Computed values

| Compound | Symmetry | Case | Method | Result | lab value |
|---|---|---|---|---|---|
| AlAs | - | - | PET-OMAD-S (machine-learned potential) | Hill-averaged shear modulus GH 36.54 GPa; modulus of elasticity (Hill average) 92.86 GPa; elastic stiffness c11 99.77 GPa; elastic stiffness c12 51.28 GPa; elastic stiffness c44 48.12 GPa | shear modulus = 44 GPa, Young's modulus = 116 GPa, C11 = 119.3 GPa (zinc blende, 300 K), C12 = 57.5 GPa (zincblende), C44 = 57.2 GPa (zinc blende, 300 K) |
| CuNi₂Co | No. 156 | - | PET-OMat-S (machine-learned potential) | Hill-averaged shear modulus GH 75.47 GPa; modulus of elasticity (Hill average) 199.6 GPa; elastic stiffness c11 309.7 GPa; elastic stiffness c12 149.4 GPa; elastic stiffness c13 108.8 GPa; elastic stiffness c33 332.3 GPa | - |
| ordered AlSb₀.₅As₀.₅ | No. 115 | 3 + 3 superlattice | DFT-LDA | Hill-averaged shear modulus GH 36.53 GPa; modulus of elasticity (Hill average) 92.14 GPa | - |
| ScTaO4 | Cmmm | - | SevenNet-l3i5+D3(BJ) (machine-learned potential) | Hill-averaged shear modulus GH 87.40 GPa; modulus of elasticity (Hill average) 229.3 GPa; highest phonon frequency at q = 0 for the cell used in the calculation 804.3 cm^-1 | - |
| PdNiGe₂ | No. 11 | 1 + 1 superlattice | MACE-MPA-0 (machine-learned potential) | Hill-averaged shear modulus GH 42.30 GPa; modulus of elasticity (Hill average) 113.0 GPa; highest phonon frequency at q = 0 for the cell used in the calculation 232.1 cm^-1 | - |
| Ta2SnSiC4 | P3m1 | 1 + 1 superlattice | PET-MAD-S 1.6 (machine-learned potential) | Hill-averaged shear modulus GH 72.51 GPa; modulus of elasticity (Hill average) 191.8 GPa; highest phonon frequency at q = 0 for the cell used in the calculation 768.8 cm^-1 | - |
| ordered Hf₀.₂₅Zr₀.₂₅Ti₀.₅Si₀.₅Ge₀.₅ | No. 6 | 1 + 1 superlattice | PET-OMAD-S (machine-learned potential) | Hill-averaged shear modulus GH 80.54 GPa; modulus of elasticity (Hill average) 201.7 GPa; highest phonon frequency at q = 0 for the cell used in the calculation 417.5 cm^-1; Poisson's ratio (Voigt–Reuss–Hill average) 0.252; isotropic aggregate VP 5.799 km/s; speed of sound (shear waves, polycrystal) 3.340 km/s | - |
| ordered Sn₀.₅Ge₀.₅P₀.₅As₀.₅ | No. 8 | - | PET-OMat-S (machine-learned potential) | Hill-averaged shear modulus GH 27.94 GPa; modulus of elasticity (Hill average) 71.08 GPa; Poisson's ratio (Voigt–Reuss–Hill average) 0.272; isotropic aggregate VP 3.988 km/s; speed of sound (shear waves, polycrystal) 2.232 km/s; ΘD (elastic) 264.0 K | - |
| ordered Zn₀.₅Hg₀.₅S | No. 31 | - | PET-MAD-S 1.6 (machine-learned potential) | Hill-averaged shear modulus GH 21.20 GPa; modulus of elasticity (Hill average) 57.22 GPa; highest phonon frequency at q = 0 for the cell used in the calculation 313.1 cm^-1 | - |
| CuCoTi₂ | No. 129 | - | EAM (force field) | Hill-averaged shear modulus GH 34.97 GPa; modulus of elasticity (Hill average) 95.42 GPa; elastic stiffness c11 126.5 GPa; elastic stiffness c12 112.8 GPa; elastic stiffness c13 110.8 GPa; elastic stiffness c33 134.2 GPa | - |
| Ni₂PtRuSi₂Ge₂ | No. 1 | 2 + 2 superlattice | MACE-MPA-0 (machine-learned potential) | Hill-averaged shear modulus GH 58.15 GPa; modulus of elasticity (Hill average) 154.8 GPa; Poisson's ratio (Voigt–Reuss–Hill average) 0.331; isotropic aggregate VP 5.067 km/s; speed of sound (shear waves, polycrystal) 2.547 km/s; ΘD (elastic) 350.8 K | - |
| PbSnPd₄Ge₂ | No. 4 | 2 + 2 superlattice | PET-OMat-S (machine-learned potential) | Hill-averaged shear modulus GH 32.81 GPa; modulus of elasticity (Hill average) 88.92 GPa; Poisson's ratio (Voigt–Reuss–Hill average) 0.355; isotropic aggregate VP 3.835 km/s; speed of sound (shear waves, polycrystal) 1.818 km/s; ΘD (elastic) 229.2 K | - |
| ordered Si₀.₅Ge₀.₅ | No. 51 | 4 + 4 superlattice | GGA-PBE | Hill-averaged shear modulus GH 54.55 GPa; modulus of elasticity (Hill average) 131.6 GPa | - |
| Fe4PdPtNi2 | P4/mmm | 1 + 1 superlattice | PET-OMat-S (machine-learned potential) | Hill-averaged shear modulus GH 85.76 GPa; modulus of elasticity (Hill average) 218.6 GPa; elastic stiffness c11 211.5 GPa; elastic stiffness c12 128.3 GPa; elastic stiffness c13 125.1 GPa; elastic stiffness c33 286.1 GPa | - |
| zinc-blende GaP | F-43m | - | DFT-LDA | Hill-averaged shear modulus GH 53.08 GPa; modulus of elasticity (Hill average) 133.6 GPa; elastic stiffness c11 141.7 GPa; elastic stiffness c12 67.65 GPa; elastic stiffness c44 67.60 GPa; Poisson's ratio (Voigt–Reuss–Hill average) 0.259 | shear modulus = 56.5 GPa, Young's modulus = 142 GPa, C11 = 140.5 GPa (zinc blende, 300 K), C12 = 62.03 GPa, C44 = 70.47 GPa (zincblende, single crystal, 300 K, n-type, 1-8e16 cm-3), Poisson's ratio = 0.31 (single crystal) |
| MoReW₆ | No. 115 | 1 + 1 superlattice | MACE-MPA-0 (machine-learned potential) | Hill-averaged shear modulus GH 89.76 GPa; modulus of elasticity (Hill average) 245.4 GPa; highest phonon frequency at q = 0 for the cell used in the calculation 221.3 cm^-1; Poisson's ratio (Voigt–Reuss–Hill average) 0.367; isotropic aggregate VP 4.891 km/s; speed of sound (shear waves, polycrystal) 2.240 km/s | - |